When Zr3Cu2Zn9 (Immm) is calculated with DFT-r2SCAN, the cell volume per atom is 15 Å3/atom. We ran DFT-r2SCAN on ZrNbO4 (P21/c) and found that its magnitude of e²qQ/h at the Nb site is 37.6 MHz and its Nb NQR frequency ν_NQR (highest line) is 6.20 MHz. We ran r2SCAN+rVV10 on CsLiAgCl3 (Cmcm) and found that its 5p-projected electron count per Cs site in the occupied bands is 6.0, its normalized first moment of the occupied Cs 5p projected density of states about the VBM is -7.52 eV, its 4d-projected electron count per Ag site in the occupied bands is 9.9, its normalized first moment of the occupied Ag 4d projected density of states about the VBM is -1.98 eV, its 3p-projected electron count per Cl site in the occupied bands is 5.7 and its normalized first moment of the occupied Cl 3p projected density of states about the VBM is -2.59 eV. When Cs2AuIF8 (Immm) is calculated with r2SCAN shifted to the HSE06 gap, the threshold energy for direct absorption of 1 per micrometer is 6.15 eV, the calculated absorption onset relative to the band gap is 2.82 eV, the threshold energy for direct absorption of 10 per micrometer is 6.23 eV, the optical absorption coefficient for vertical transitions at a wavelength of 589 nm is 0.00 per μm and the theoretical maximum power conversion efficiency of a 0.5 μm thick solar cell from direct absorption is 0.0 %. We ran DFT-r2SCAN on Ho2MgGe2 (P4/mbm) and found that its absorptive part of the interband relative permittivity at 3 eV is 15 and its absorptive part of the interband relative permittivity at 5 eV is 9.0. We ran DFT-r2SCAN on NaErS2 (R-3m) and found that its elastic stiffness constant C11 is 121 GPa, its elastic stiffness constant C12 is 29.8 GPa, its elastic stiffness constant C13 is 25.1 GPa, its elastic stiffness constant C33 is 75.3 GPa, its elastic stiffness constant C44 is 29.0 GPa and its elastic stiffness constant C14 is 5.2 GPa. When WMoRhIr (Pmmm) is calculated with DFT-r2SCAN, the shortest Rh–Ir distance is 2.75 Å and the shortest W–Mo distance is 2.75 Å. We ran DFT-r2SCAN on YCuIn (P63/mmc) and found that its 4d-projected electron count per Y site in the occupied bands is 2.1, its normalized first moment of the occupied Y 4d projected density of states about EF is -2.16 eV, its 3d-projected electron count per Cu site in the occupied bands is 9.7, its normalized first moment of the occupied Cu 3d projected density of states about EF is -3.02 eV, its 5s-projected electron count per In site in the occupied bands is 1.2 and its normalized first moment of the occupied In 5s projected density of states about EF is -5.91 eV. We ran r2SCAN+U+rVV10 on NaCa2MnCl8 (P2/m) and found that its magnetic moment is 0.0 Bohr magnetons per atom. When RbCe2Br8 (P-1) is calculated with r2SCAN+U, the shortest Ce–Br distance is 2.74 Å and the shortest Rb–Br distance is 3.51 Å. When Co2P5O15 (P2/c) is calculated with r2SCAN+U, the largest on-site spin moment (sphere-integrated) is 2.86 μB and the energy of the lowest competing magnetic order relative to the lowest altermagnetic order is -2.4 meV per magnetic atom. We ran DFT-r2SCAN on VMnCAs (P-3m1) and found that its vanadium 3d density of states at the Fermi energy per eV per vanadium atom is 0.64, its manganese 3d density of states at the Fermi energy per eV per manganese atom is 0.43, its carbon 2p density of states at the Fermi energy per eV per carbon atom is 0.081, its arsenic 4s density of states at the Fermi energy per eV per arsenic atom is 0.022 and its arsenic 4p density of states at the Fermi energy per eV per arsenic atom is 0.16. When Yb3Ag2Al7 (R-3m) is calculated with DFT-r2SCAN, the 5d-projected electron count per Yb site in the occupied bands is 2.0, the normalized first moment of the occupied Yb 5d projected density of states about EF is -2.83 eV, the 4f-projected electron count per Yb site in the occupied bands is 13.7, the normalized first moment of the occupied Yb 4f projected density of states about EF is -0.34 eV, the 4d-projected electron count per Ag site in the occupied bands is 9.7 and the normalized first moment of the occupied Ag 4d projected density of states about EF is -5.85 eV. We ran r2SCAN+U on BiCoTeO6 (P-31c) and found that its conduction-band effective mass is 1.30 m_e. We ran DFT-r2SCAN on Sr2MgPd4Ge3 (P-4m2) and found that its cell volume per atom is 20 Å3/atom. When Ca3Ni4Al4 (I-43m) is calculated with DFT-r2SCAN, the absorptive part of the interband relative permittivity at 0.5 eV is 96, the absorptive part of the interband relative permittivity at 0.75 eV is 73, the absorptive part of the interband relative permittivity at 1 eV is 37, the absorptive part of the interband relative permittivity at 1.25 eV is 26, the absorptive part of the interband relative permittivity at 1.5 eV is 19 and the absorptive part of the interband relative permittivity at 2 eV is 11.